Computed values

an extra Pb atom in hydrogenated amorphous silicon carbonitride (SiCN:H) with 39% H (charge +1, Fermi level at mid-gap, mean over cells' lowest sites) was studied in r2SCAN+rVV10 on r2SCAN geometries (remark: not checked against measurements; the glass is a bond-switching model; charge or spin leaves the guest in some cells), where its solution energy with respect to elemental bulk Pb equals 2.16 eV and its E<sub>sol</sub> (ref. free Pb atom) equals -0.94 eV.

Within RPBE on r2SCAN geometries, Ag on Ti's site in Ti2N (P42/mnm) (remark: not checked against measurements) is found to have an E<sub>sol</sub>(Ag), μ_Ag = E<sub>bulk</sub>(Ag), μ_Ti = E<sub>bulk</sub>(Ti) of 3.98 eV.

Within PBEsol on r2SCAN geometries, substitutional Fe on the Ni site (Fe<sub>Ni</sub>) in NiSi (Pnma) (rich limits from the elemental reference phases or the onset of spontaneous vacancy formation, neglecting secondary compound phases) (remark: not checked against measurements) is found to have a defect formation energy of dissolved Fe, Ni-rich chemical potentials, bulk Fe reference of 0.04 eV and a defect formation energy of dissolved Fe, Si-rich chemical potentials, bulk Fe reference of -1.14 eV.

Within r²SCAN, B bound to a monovacancy in Pt (Fm-3m) (B with 5 Pt neighbors, incl. vacancy formation, μ_B from α-rhombohedral B) (remark: not checked against measurements; run without spin, though r2SCAN would give the crystal moments) is found to have an E<sub>sol</sub> (no ZPE) of 0.04 eV.

A S interstitial (S<sub>i</sub>) in TiN (Fm-3m) (lowest-energy site, S kicks out N and occupies its site, S coordinated by 6 Ti and 6 N, host N displaced off-lattice, S referenced to gas-phase S<sub>2</sub>) was studied in r²SCAN (remark: not checked against measurements; the small cell strains the interstitial, raising its energy), where its E<sub>sol</sub> (no ZPE) equals 6.74 eV and its dissolution energy including zero-point vibrational energy equals 6.79 eV.

Within RPBE on r2SCAN geometries, substitutional Co on the Sc site (Co<sub>Sc</sub>) in ScAl<sub>3</sub> (Pm-3m) (remark: not checked against measurements) is found to have an E<sub>sol</sub>(Co), μ_Co = E<sub>bulk</sub>(Co), μ_Sc = E<sub>bulk</sub>(Sc) of 1.99 eV.

Substitutional Ga on the Ti site (Ga<sub>Ti</sub>) in TiSi<sub>2</sub> (Fddd) was studied in RPBE on r2SCAN geometries (remark: not checked against measurements), where its E<sub>sol</sub>(Ga), μ_Ga = E<sub>bulk</sub>(Ga), μ_Ti = E<sub>bulk</sub>(Ti) equals 3.77 eV.

Within RPBE on r2SCAN geometries, an Si atom inserted into amorphous WSi<sub>2</sub> (starting positions at the largest voids, after relaxation, mean over sites) (remark: not checked against measurements; a learned potential made the glass) is found to have a solution energy with respect to elemental bulk Si of 0.40 eV.

Within PBE0-D3(BJ) on r2SCAN+rVV10 geometries, one Ar atom in AlN (amorphous) (min.-energy site, 1 cell, d(center–nearest atom) = 1.99 Å in pristine glass, min. contact d(Ar···N) = 2.60 Å) (remark: not checked against measurements; a learned potential made the glass; bonds of the glass change) is found to have an E<sub>sol</sub> (vs. free gas, < 0 if bound) of 2.02 eV.

Within r2SCAN on r2SCAN+rVV10 geometries, one CO2 molecule in amorphous SiOCN with 11 at.% H (Si<sub>40</sub>O<sub>40</sub>N<sub>18</sub>C<sub>10</sub>H<sub>14</sub> model) (min.-energy site, 1 cell, d(center–nearest atom) = 3.1 Å in pristine glass, min. contact d(O···H) = 2.70 Å) (remark: not checked against measurements; the glass is a bond-switching model; for the intact gas, which may also react with the glass) is found to have an E<sub>sol</sub> (vs. free gas, < 0 if bound) of -0.30 eV.

Within PBE0-D3(BJ) on r2SCAN+rVV10 geometries, one triplet O2 molecule in fluorine-doped silicate glass (SiOF) with 7 at% F (Si<sub>36</sub>F<sub>8</sub>O<sub>68</sub> supercell) (most stable site in a single supercell, center 3 Å from the nearest unperturbed host atom, shortest guest–host distance d(O–O) = 3.08 Å) (remark: not checked against measurements; the glass is a bond-switching model; the search can miss sites where the gas takes an electron or reacts) is found to have an E<sub>sol</sub> (vs. free gas, < 0 if bound) of -0.19 eV.

Within optB86b-vdW on r2SCAN geometries, substitutional Si on the Cu site (Si<sub>Cu</sub>) in Al<sub>2</sub>Cu (I4/mcm) (rich limits from the elemental reference phases or the onset of spontaneous vacancy formation, neglecting secondary compound phases) (remark: not checked against measurements) is found to have a defect formation energy of dissolved Si, Cu-rich chemical potentials, bulk Si reference of 0.76 eV and a defect formation energy of dissolved Si, Al-rich chemical potentials, bulk Si reference of 0.28 eV.

Within r²SCAN, Cl trapped at a vacancy of Al in Mo3Al (Pm-3n) (Cl next to 11 Mo, including the vacancy's formation, Cl taken from Cl2 gas, removed Al referred to the pure element) (remark: not checked against measurements) is found to have an E<sub>sol</sub> (no ZPE) of 4.58 eV and a dissolution energy including zero-point vibrational energy of 4.59 eV.

One He atom in non-crystalline SiCN hydrogenated to 39 at.% H (cell formula Si<sub>36</sub>N<sub>22</sub>C<sub>28</sub>H<sub>54</sub>) (min.-energy site, 1 cell, d(center–nearest atom) = 2.82 Å in pristine glass, min. contact d(He···H) = 2.82 Å) was studied in rev-vdW-DF2 on r2SCAN+rVV10 geometries (remark: not checked against measurements; the glass is a bond-switching model), where its E<sub>sol</sub> (vs. free gas, < 0 if bound) equals -0.05 eV.

Within r2SCAN+rVV10, one Kr atom in densified a-SiO<sub>2</sub> (min.-energy site, 1 cell, d(center–nearest atom) = 2.77 Å in pristine glass, min. contact d(Kr···O) = 2.93 Å) (remark: not checked against measurements; the glass is a bond-switching model) is found to have an E<sub>sol</sub> (vs. free gas, < 0 if bound) of 0.25 eV and a ZPE correction to E<sub>sol</sub> of 0.02 eV.

Within rev-vdW-DF2 on r2SCAN+rVV10 geometries, one He atom in Al<sub>3</sub>O<sub>3</sub>N (amorphous) (min.-energy site, 1 cell, d(center–nearest atom) = 2.54 Å in pristine glass, min. contact d(He···O) = 2.57 Å) (remark: not checked against measurements; a learned potential made the glass) is found to have an E<sub>sol</sub> (vs. free gas, < 0 if bound) of 0.14 eV.